A freestanding 0.71-nm-thick (100)-oriented thin film of cubic cobalt disilicide in Fm-3m, No. 225 (5 atomic planes, Si termination on each side, ordered O adsorption on the top surface at 7.1 atoms nm⁻²) was studied in PBEsol on rescaled r2SCAN geometries (remark: this method missed its lab check on elements' work functions), where its work function Φ averaged over both faces equals 5.07 eV.

Pca2₁ HfO2 ((111) film, -1% biaxial strain, lowest-barrier unconstrained switching path found, 32 f.u.) was studied in r2SCAN+rVV10, where its average volume per cation in the transition-state structure equals 33.01 Å3 and its theoretical bandgap (at the transition state) equals 5.06 eV.

Within r2SCAN+rVV10, the reaction SiHCl3(g) → SiHCl2* + Cl* (dissociative adsorption; SiHCl2 goes to the As atom and Cl to the Si atom) at the two atoms of one dimer (bare Si and bare As) on 2×1-reconstructed Si(001), otherwise H-terminated (2.36 nm² slab cell) is found to have a R(Si-As) in the transition-state geometry, new bond of 2.40 Å, a R(Cl-Si) in the transition-state geometry, new bond of 2.89 Å, a R(Si-Cl) in the transition-state geometry, bond broken of 2.48 Å and a lower bound on the size of the imaginary frequency along the reaction coordinate at the TS of 85 1/cm.

Within DFT (r2SCAN), a Zn atom (bonded to 4 O; 3.61 Å from the defect) at an O vacancy (charge 0; the missing O was bonded to 2 In and 1 Ga; nearest metals Ga at 1.6 Å, In at 1.8 Å, In at 1.9 Å, In at 3.1 Å and Ga at 3.3 Å) in amorphous phase of In-Ga-Zn-O with 4:2:3 cation stoichiometry (remark: not checked against measurements; a learned potential made the glass; with the core hole its sign may differ) is found to have an initial-state chemical shift of the Zn 1s binding energy from its mean in the defect-free film of -0.13 eV and a Zn 1s binding energy shift in the initial-state approximation, relative to the same atom without the defect of 0.04 eV.

Within DD-r2SCAN, a C_N center in 2H-aluminum nitride (lowest-energy configuration for each charge state) (remark: not checked against measurements) is found to have an acceptor level (−1/0) above Ev of 2.25 eV, a pressure derivative of the (0/-1) level position above the valence-band maximum of 4 meV/GPa and a linear pressure coefficient of E_CBM − ε(0/-1) of 40 meV/GPa.

Within DD-r2SCAN, a Re_Zr center in m-zirconia (net spin moment: 0 μB for charge -3, 1 μB for charge -4, metastable defect configuration for charge -3) (remark: one charge is never the lowest (negative U); a lower electronic state was found; such values missed their lab check) is found to have an E_rel (q = -3, from the q = -4 geometry) of 1.00 eV, a Huang-Rhys parameter for charge state -3, from the relaxed geometry of charge state -4 of 26, an effective mode energy in charge state -3, one-dimensional -3/-4 configuration coordinate of 32 meV, an E_rel (q = -4, from the q = -3 geometry) of 1.02 eV, a Huang-Rhys parameter for charge state -4, from the relaxed geometry of charge state -3 of 26 and an effective mode energy in charge state -4, one-dimensional -3/-4 configuration coordinate of 32 meV.

Within PBE0-D3(BJ)//ωB97X-D3(BJ), the bimolecular gas-phase exchange RhCl(PF3)2 + AlH3 → RhH(PF3)2 + AlH2Cl (remark: not checked against measurements) is found to have an enthalpy change from reactants to products at 298 K of -67.0 kJ/mol.

An ordered monolayer of the carboxylic acid C5H10O2 (R-COOH → RCOO* + ½ H2, R = butyl) on clean Cu(100) (coverage 4.51 molecules nm⁻², 2 per surface cell) was studied in rev-vdW-DF2 (remark: not checked against measurements), where its SAM formation energy per molecule vs the unfunctionalized surface and gas-phase precursor (negative if exothermic) equals -1.18 eV, its area-normalised energy of reaction between the uncoated substrate and the vapour (negative when exothermic) equals -5.3 eV/nm² and its surface work function prior to functionalisation equals 4.81 eV.

the gas-phase dissociative electron attachment e⁻ + HfH(NMe2)3 → Hf(NMe2)3 + H⁻ was studied in PBE0-D3(BJ)//ωB97X-D3(BJ) (remark: not checked against measurements), where its Eth (thermochemical, 0 K) equals 2.82 eV.

Within LAK on r2SCAN geometries, an In atom (neighbours O at 2.04, 2.09 and 2.18 Å; nearest metal Zn at 2.77 Å; 3.41 Å from the defect) with the most spin in its sphere at an O vacancy holding one H (charge 0; as H on metal; the missing O was bonded to 2 In and 1 Ga; nearest metals Ga at 1.7 Å, In at 1.9 Å, Ga at 3.3 Å, In at 3.4 Å and Zn at 3.7 Å) in low-density amorphous InGaZnO4 (4.75 g/cm³) (remark: not checked against measurements; a learned potential made the glass; the isotropic part lacks core polarization; this form is never the stable one in HSE06) is found to have a ¹¹⁵In hyperfine tensor average (Axx + Ayy + Azz)/3 of 6582 MHz, a principal hyperfine parameter Aii of ¹¹⁵In (smallest in magnitude) of 6476 MHz, a middle eigenvalue of the In-115 hyperfine matrix (ordered by magnitude) of 6478 MHz and a largest-magnitude eigenvalue of the In-115 hyperfine matrix of 6791 MHz.

Within DFT (r2SCAN), monoclinic P21/c ZrO2 with 6.25% Al substitution on the cation sublattice and, on the O sublattice, 1.56% charge-compensating plus 1.56% uncompensated vacancies (fully relaxed, single Zr30Al2O62 SQS) (remark: not checked against measurements) is found to have a total energy difference with respect to the polar Pca2_1 polymorph of -26.9 meV per formula unit.

Within hybrid DFT (HSE06), an O vacancy with added 2 F near the interface of orthorhombic Hf0.5Zr0.5O2(100) on amorphous SiO2 (in orthorhombic Hf0.5Zr0.5O2, 0.3 Å from interface 1) (remark: one site in one model) is found to have a total spin magnetisation in charge state 0 of 0.00 Bohr magnetons.